Calculated properties

formula, symmetry, system, method, remark, result, expt.
TiSiO₄, P2, under biaxial strain of -3% in the (100) plane, PBEsol, doubtful, electron effective mass 7.73 electron masses, -
SiGe, I4̄m2, -, LDA, -, volume 16.4 Å³ per atom, -
alpha-quartz BeF₂, -, strained +0.75% in shear between [112̄0] and [0001], PBE, -, static dielectric constant 3.4, -
Sn₂HfGeSi₂N₈, Cm, uniaxial [001] strain of +1.6%, HSE06@PBE, -, calculated band gap 2.15 eV, -
TlInP2, R3m, +2% biaxial strain in the (11-20) plane, LDA, -, "energy relative to the unstrained cell 7.780 meV/atom; mean in-plane stress, positive in tension 2.358 GPa", -
TiGe, F4̄3m, -, HSE03, -, calculated band gap 0.51 eV, -
OsIrSe₄, P2/m, at 1 gigapascals, rVV10, -, volume 20.8 Å³ per atom, -
InNiPdSn, P3m1, -, PBE, -, volume 20.8 Å³ per atom, -
MnS, I4̄m2, -, LDA, -, magnetic moment 0.00 μB per atom, -
Pb₂HfSnO₆, P4mm, -, PBEsol, -, formation energy -2.08 eV per atom, -
Zr3Bi, P63/mmc, -, HSE06, -, calculated band gap 0.00 eV, "Zr3Bi (A15, Pm-3n): band gap 0 eV (a metal, no gap)"
Pt₃Pd₂Ni₃Si₄, Pm, uniaxial [001] strain of +1%, PBE, -, longest distance from Si to its first shell of neighbours 2.783 Å; mean transverse strain -0.363 %, -
MnZnTe₂, Cm, under biaxial strain of +0.75% in the (010) plane, MACE-MPA-0 (machine-learned potential), -, "energy relative to the unstrained cell 0.745 meV/atom; mean in-plane stress, positive in tension 0.508 GPa", -
NaLaZr₂O₆, P4/mmm, -, PBE, doubtful: it includes the strain energy of another functional's geometry, formation energy -3.17 eV per atom, -
GaAlN₂, P3m1, -, revPBE+D3(BJ), -, electron effective mass 0.25 electron masses, -
SnGeSb₄Se₈, Cm, -, PET-MAD-S 1.6 (machine-learned potential), -, lowest optical phonon at the zone centre (negative if imaginary) -115.5 cm⁻¹, -